Relaxed structures from a DFT study of these cases:
- an N vacancy with added 2 H near the interface of Si3N4 on the polar faces of GaN
- an N vacancy near the interface of Si3N4 on the polar faces of GaN

They can include metastable forms and reference structures, such as a clean host or a free molecule. Learned potentials proposed many of the starting structures, and made any amorphous part.

A periodic cell (Ga75H23N145Si50, charge +1), relaxed in HSE06:
293
Lattice="11.4786 0 0 -0.4415 11.4701 0 -0.2932 -0.2245 23.9293" pbc="T T T"
H 7.201 10.313 0.034
N 10.168 1.206 0.476
N -0.027 6.579 0.569
N 9.14 4.381 0.677
N 6.982 1.957 0.823
N 6.114 4.993 0.774
N 2.151 8.833 0.836
N 10.531 9.611 0.795
N 4.324 11.073 0.81
N 1.687 0.408 0.865
N 3.812 2.699 0.877
N 0.727 3.528 0.868
N 3.028 5.757 0.876
N 8.288 7.348 0.936
N 5.248 8.068 0.895
N 7.41 10.394 1.017
Ga 8.73 2.481 1.256
Ga 9.227 10.951 1.325
Ga 0.4 1.645 1.392
Ga 5.677 3.171 1.402
Ga 10.909 4.839 1.428
Ga 4.723 6.255 1.42
Ga 1.747 7.004 1.356
Ga 10.111 7.824 1.366
Ga 0.831 10.162 1.395
Ga 6.538 0.269 1.482
Ga 3.372 0.883 1.469
Ga 2.553 4.069 1.477
Ga 7.827 5.556 1.463
Ga 3.902 9.321 1.494
Ga 6.984 8.606 1.558
N 8.793 2.502 3.273
N 10.95 4.822 3.344
N 1.675 7.083 3.345
N 10.095 7.842 3.321
N 9.215 10.932 3.301
N 6.533 0.197 3.422
N 3.471 0.942 3.413
N 0.353 1.731 3.355
N 5.647 3.264 3.366
N 2.555 3.999 3.416
N 7.866 5.548 3.381
N 4.801 6.317 3.385
N 3.9 9.36 3.411
N 0.809 10.116 3.365
N 6.994 8.611 3.462
Ga 1.68 0.443 3.986
Ga 10.085 1.234 3.989
Ga 7.008 2.004 3.953
Ga 3.895 2.735 4.018
Ga 0.791 3.505 3.998
Ga 9.198 4.266 3.983
Ga 6.093 5.032 4.012
Ga 3.01 5.805 3.973
Ga -0.064 6.593 4.011
Ga 8.341 7.332 4.012
Ga 5.221 8.082 4.049
Ga 2.114 8.853 4.012
Ga 10.525 9.642 3.971
Ga 7.455 10.423 4.004
Ga 4.339 11.153 4.051
N 10.094 1.237 5.95
N 7.009 2.006 5.925
N 9.212 4.287 5.932
N 3.02 5.813 5.939
N 10.53 9.654 5.928
N 1.689 0.465 5.955
N 3.902 2.755 5.968
N 0.806 3.52 5.952
N 6.116 5.047 5.955
N -0.069 6.586 5.959
N 8.342 7.351 5.952
N 5.229 8.106 5.983
N 2.131 8.878 5.96
N 7.459 10.423 5.955
N 4.344 11.169 5.992
Ga 6.562 0.225 6.567
Ga 3.447 0.979 6.6
Ga 0.383 1.742 6.609
Ga 8.767 2.507 6.571
Ga 5.67 3.261 6.573
Ga 2.575 4.033 6.582
Ga 10.976 4.793 6.583
Ga 7.884 5.563 6.555
Ga 4.782 6.31 6.577
Ga 1.71 7.09 6.574
Ga 10.102 7.885 6.581
Ga 7.008 8.634 6.555
Ga 3.895 9.381 6.587
Ga 0.812 10.16 6.597
Ga 9.225 10.925 6.587
N 6.56 0.229 8.53
N 8.773 2.525 8.524
N 5.669 3.273 8.527
N 2.581 4.038 8.543
N 10.992 4.8 8.539
N 7.89 5.588 8.5
N 4.795 6.314 8.527
N 1.718 7.098 8.518
N 10.112 7.921 8.533
N 7.013 8.65 8.505
N 3.903 9.38 8.528
N 9.239 10.94 8.546
N 3.455 0.993 8.555
N 0.404 1.751 8.584
N 0.828 10.168 8.565
Ga 7.004 2.021 9.139
Ga 9.208 4.321 9.128
Ga 6.134 5.05 9.135
Ga -0.058 6.611 9.103
Ga 8.346 7.375 9.1
Ga 5.246 8.106 9.091
Ga 7.465 10.436 9.119
Ga 4.331 11.172 9.125
Ga 10.103 1.261 9.169
Ga 3.903 2.776 9.192
Ga 0.844 3.535 9.229
Ga 3.025 5.815 9.167
Ga 2.141 8.875 9.171
Ga 10.561 9.696 9.242
Ga 1.72 0.462 9.251
N -0.077 6.642 11.022
N 8.356 7.415 11.039
N 5.281 8.091 11.039
N 10.093 1.293 11.114
N 7.007 2.031 11.1
N 9.195 4.371 11.068
N 6.153 5.044 11.095
N 3.032 5.828 11.116
N 2.167 8.845 11.124
N 7.473 10.456 11.087
N 4.314 11.139 11.064
N 1.744 0.447 11.231
N 3.909 2.795 11.152
N 0.847 3.56 11.239
N 10.579 9.757 11.27
Ga 6.513 0.233 11.597
Ga 10.964 4.883 11.648
Ga 7.026 8.661 11.578
Ga 8.783 2.587 11.697
Ga 5.678 3.277 11.722
Ga 7.879 5.667 11.71
Ga 4.812 6.311 11.669
Ga 1.664 7.056 11.716
Ga 10.117 7.925 11.711
Ga 3.95 9.337 11.652
Ga 3.515 0.993 11.83
Ga 0.388 1.735 11.826
Ga 9.19 11.038 11.794
Ga 2.627 4.088 11.916
Ga 0.95 10.119 11.946
H 3.804 1.102 13.396
H 0.268 1.498 13.376
N 6.365 0.122 13.467
N 8.881 2.925 13.574
N 10.749 5.193 13.588
N 5.064 6.237 13.582
N 1.375 7.062 13.628
N 10.033 7.856 13.618
N 7.04 8.675 13.598
N 4.081 8.792 13.61
N 8.065 5.883 13.659
N 9.082 -0.099 13.847
N 5.665 3.244 13.824
N 2.99 4.337 13.801
N 1.567 9.742 13.863
H 6.631 3.545 13.999
H -0.067 4.52 14.003
Si 9.1 4.587 14.087
H 4.125 9.7 14.094
Si 7.071 10.515 14.147
Si 8.458 7.519 14.183
Si 5.458 7.772 14.183
Si 4.575 4.755 14.335
Si -0.219 6.821 14.254
Si 2.413 8.25 14.278
H 0.512 2.636 14.433
H 9.401 10.925 14.404
Si 5.848 1.464 14.484
Si 8.874 1.608 14.707
N 0.59 3.371 15.138
Si 0.995 10.487 15.222
Si 2.188 3.966 15.286
N 7.33 1.547 15.474
N 1.754 0.644 15.616
N 9.209 4.301 15.74
N 10.786 10.638 15.673
N 4.966 0.77 15.815
N 10.202 1.76 15.85
N 6.816 10.331 15.827
N 3.341 2.855 15.944
N 2.964 7.8 15.855
N 5.793 7.777 15.853
N 8.496 7.969 15.863
N -0.398 6.8 16.023
Si 10.627 3.412 16.127
N 4.591 5.104 16.075
H 5.707 6.837 16.235
Si 0.065 0.782 16.27
Si 3.279 1.202 16.283
H 9.103 5.076 16.382
N 1.897 5.308 16.369
Si 6.596 0.335 16.502
Si 7.064 8.747 16.459
Si 3.303 6.274 16.617
H 1.077 8.565 16.722
Si 3.234 9.385 16.768
N 1.309 9.562 16.791
Si 9.799 7.599 16.913
Si 4.376 3.624 17.069
H 6.49 2.672 17.245
Si 0.452 5.714 17.189
Si -0.299 10.167 17.302
N 11.028 4.179 17.584
N 5.627 2.632 17.785
H 6.715 6.129 17.822
N 0.025 0.292 18
N 2.856 1.264 17.954
N 10.332 8.909 17.955
N 9.318 6.428 18.067
N 7.166 8.977 18.126
N 7.092 0.398 18.179
N 3.734 6.618 18.273
H 2.5 0.418 18.373
N 3.324 3.989 18.358
N 0.532 6.693 18.644
H 8.714 1.972 18.751
Si 7.828 6.024 18.784
Si 3.576 8.267 18.788
Si 7.508 10.52 18.89
Si 2.637 2.592 19.015
Si 9.948 3.85 18.984
Si 5.926 1.392 19.115
N 9.658 2.159 19.074
N 8.22 4.423 19.274
Si 10.491 0.698 19.428
Si 3.767 5.274 19.389
Si 10.481 6.451 19.372
N 9.118 10.703 19.482
Si 6.524 8.326 19.615
Si 10.159 9.261 19.669
N 2.174 8.542 19.788
N 5.024 0.052 19.881
N 1.162 2.839 19.941
N 4.86 8.507 19.873
N 5.283 4.725 20.146
N 10.775 4.888 20.062
Si 1.486 7.023 20.139
N 7.364 6.954 20.201
N 3.684 2.263 20.306
N 2.306 5.511 20.338
N 9.839 7.731 20.308
N 6.79 9.922 20.323
N 6.401 2.413 20.438
Si 6.998 4.034 20.405
N 2.144 0.21 20.532
Si 0.914 4.442 20.626
N 0 9.788 20.69
Si 1.753 9.948 20.728
Si 4.942 10.02 20.762
Si 3.766 0.645 20.871
Si 4.883 3.21 20.9
Si 1.143 1.497 21.104
H -0.361 10.638 21.143
N 11.011 0.868 21.188
Si 8.623 7.366 21.46
H 0.129 8.135 21.596
N 0.589 7.227 21.664
N 3.27 10.035 21.683
Si 7.347 10.132 21.948
N 7.285 4.317 22.138
N 8.409 0.292 22.182
N 0.607 4.724 22.331
N 8.205 8.736 22.339
N 9.438 5.99 22.365
N 5.625 10.251 22.399
H 7.596 0.828 22.497
N 4.111 0.957 22.528
Si 9.82 1.225 22.537
N 10.052 2.973 22.544
N 4.511 3.608 22.509
H 5.416 6.119 22.541
N 1.652 2.26 22.571
Si -0.29 6.139 22.699
Si 8.892 4.352 22.827
Si 5.742 4.74 22.959
Si 4.134 10.868 23.008
Si 3.396 2.392 23.089
Si 0.314 3.268 23.086
H 1.91 8.604 23.747
H 10.168 9.368 23.706
H 4.991 7.88 23.806
H 7.958 7.271 23.855
